NbW3Mo2 (space group P4/mmm), (101) surface, 12.0 Å film / rev-vdW-DF2 (remark: doubtful: it includes the strain energy of another functional's geometry) / γ_surf 3.70 J m⁻²
BaPdSi (space group P213, no. 198) / MS-B86bl / electronic DOS in a window of about ±0.4 eV centered on the Fermi energy 0.322 states/eV per atom
La2PtPd2 (space group Immm, no. 71), (001) facet, film thickness 8.0 Å / r²SCAN+rVV10 / γ_surf 1.59 J m⁻²
MgLa9Sn2 (space group P4/mmm, no. 123), neutral La vacancy defect (VLa) (site 4 of 4), 24-atom supercell / r2SCAN / electronic DOS in a window of about ±0.4 eV centered on the Fermi energy 1.231 states/eV per atom